Task: estimate the r2SCAN+rVV10//rev-vdW-DF2 result for the reaction Ru(tmm)(CO)3* → Ru(CH2C(CH)CH2)(CO)3* + H* on Ru(10-15) precovered with 11.8 H per nm² (1.69 nm² cell, tmm: trimethylenemethane) (remark: the same calculation in rev-vdW-DF2 missed its lab check on clean surfaces' barriers).
Answer: transition-state energy referenced to the vapour-phase reactant -2.99 eV and change in apparent activation energy relative to the clean surface, both measured from the gas phase 1.71 eV

Q: What does optB88-vdW//rev-vdW-DF2 give for the bond scission NH3(a) → NH2(a) + H(a) on Mo(321) with an ethylbenzene adlayer of 1.2 molecules/nm² (1.67 nm² cell, PhEt: ethylbenzene) (remark: the same calculation in rev-vdW-DF2 missed its lab check on clean surfaces' barriers; any barrier to entering the layer is left out)?
A: The transition-state energy referenced to the vapour-phase reactant is -0.44 eV.